Calculated properties

a shorted capacitor of polar (Pca21) Hf0.5Zr0.5O2 (001) between Ti-ended TiN(111) electrodes, 8 cation planes thick, ordered alloy, at -2% biaxial strain, rock-salt TiN strained to fit the film, abrupt single-domain model, polarization counted from cubic fluorite, planes counted from the interface that the polarization points away from
functional: r²SCAN+rVV10
remark: not checked against measurements
density of states at the Fermi level in cation plane 1: 0.22 per eV per cation
density of states at the Fermi level in cation plane 2: 0.011 per eV per cation
density of states at the Fermi level in cation plane 3: 0.0014 per eV per cation
density of states at the Fermi level in cation plane 4: 0.00022 per eV per cation
density of states at the Fermi level in cation plane 5: 0.00053 per eV per cation
density of states at the Fermi level in cation plane 6: 0.0074 per eV per cation

orthorhombic (Pca2_1) Hf0.5Zr0.5O2(111) ferroelectric capacitor with Ru(0001) electrodes at zero bias, 6 cation planes thick, ordered alloy, hcp Ru strained to fit the film, abrupt single-domain model, polarization counted from cubic fluorite, with 1/2 O added for each outermost cation at its top interface, polarized toward the top interface, planes counted from the interface that the polarization points away from
functional: r²SCAN+rVV10
remark: not checked against measurements
density of states at the Fermi level in cation plane 1: 0.079 per eV per cation
density of states at the Fermi level in cation plane 2: 0.0046 per eV per cation
density of states at the Fermi level in cation plane 3: 0.00021 per eV per cation
density of states at the Fermi level in cation plane 4: 6.2e-05 per eV per cation
density of states at the Fermi level in cation plane 5: 0.0012 per eV per cation
density of states at the Fermi level in cation plane 6: 0.032 per eV per cation

(111)-oriented polar orthorhombic HfO2 (space group Pca2_1) between short-circuited nitrogen-terminated MoN(0001) electrodes, 6 cation monolayers, NiAs-structured MoN epitaxially strained to the film, atomically sharp interfaces, single domain, P measured from cubic fluorite, layers counted from the interface P points away from
functional: r²SCAN+rVV10
remark: not checked against measurements; the electrode is strained by up to 5.9%; an electrode reconstructed
density of states at the Fermi level in cation plane 1: 0.026 per eV per cation
density of states at the Fermi level in cation plane 2: 0.0019 per eV per cation
density of states at the Fermi level in cation plane 3: 0.00012 per eV per cation
density of states at the Fermi level in cation plane 4: 1.8e-05 per eV per cation
density of states at the Fermi level in cation plane 5: 0.00019 per eV per cation
density of states at the Fermi level in cation plane 6: 0.0042 per eV per cation

short-circuited SrRuO3/BaTiO3/SrRuO3 (001) capacitor with a tetragonal P4mm film and RuO2-terminated electrodes, 17 cation planes thick, ending in BaO, cubic perovskite SrRuO3 strained to fit the film, abrupt single-domain model, with Ca in place of all the outermost cations at its top interface, polarized away from the top interface, planes counted from the interface that the polarization points away from
functional: r²SCAN+rVV10
remark: not checked against measurements
density of states at the Fermi level in cation plane 1: 0.030 per eV per cation
density of states at the Fermi level in cation plane 2: 0.050 per eV per cation
density of states at the Fermi level in cation plane 3: 0.0016 per eV per cation
density of states at the Fermi level in cation plane 4: 0.0021 per eV per cation
density of states at the Fermi level in cation plane 5: 3.9e-05 per eV per cation
density of states at the Fermi level in cation plane 6: 0.00012 per eV per cation

a shorted capacitor of polar (Pca21) Hf0.5Zr0.5O2 (001) between Nb-ended NbN(111) electrodes, 8 cation planes thick, ordered alloy, rock-salt NbN strained to fit the film, abrupt single-domain model, polarization counted from cubic fluorite, planes counted from the interface that the polarization points away from
functional: r²SCAN+rVV10
remark: not checked against measurements; an electrode reconstructed
density of states at the Fermi level in cation plane 1: 0.21 per eV per cation
density of states at the Fermi level in cation plane 2: 0.015 per eV per cation
density of states at the Fermi level in cation plane 3: 0.0016 per eV per cation
density of states at the Fermi level in cation plane 4: 0.00032 per eV per cation
density of states at the Fermi level in cation plane 5: 0.0012 per eV per cation
density of states at the Fermi level in cation plane 6: 0.014 per eV per cation

short-circuited Al(111)/wurtzite Zn0.67Mg0.33O(0001)/Al(111) capacitor, 8 cation planes thick, ordered alloy with zigzag chains of the rarer cation, fcc Al strained to fit the film, single domain, planes counted from the interface that the polarization points away from
functional: r²SCAN+rVV10
remark: not checked against measurements; an electrode reconstructed; an interface reacted
density of states at the Fermi level in cation plane 1: 0.17 per eV per cation
density of states at the Fermi level in cation plane 2: 0.0085 per eV per cation
density of states at the Fermi level in cation plane 3: 0.0016 per eV per cation
density of states at the Fermi level in cation plane 4: 0.00096 per eV per cation
density of states at the Fermi level in cation plane 5: 0.0012 per eV per cation
density of states at the Fermi level in cation plane 6: 0.0044 per eV per cation

orthorhombic (Pca2_1) HfO2(001) ferroelectric capacitor with Mo(110) electrodes at zero bias, 6 cation planes thick, bcc Mo strained to fit the film, abrupt single-domain model, polarization counted from cubic fluorite, planes counted from the interface that the polarization points away from
functional: r²SCAN+rVV10
remark: not checked against measurements
density of states at the Fermi level in cation plane 1: 0.096 per eV per cation
density of states at the Fermi level in cation plane 2: 0.0054 per eV per cation
density of states at the Fermi level in cation plane 3: 0.00033 per eV per cation
density of states at the Fermi level in cation plane 4: 0.00069 per eV per cation
density of states at the Fermi level in cation plane 5: 0.0079 per eV per cation
density of states at the Fermi level in cation plane 6: 0.19 per eV per cation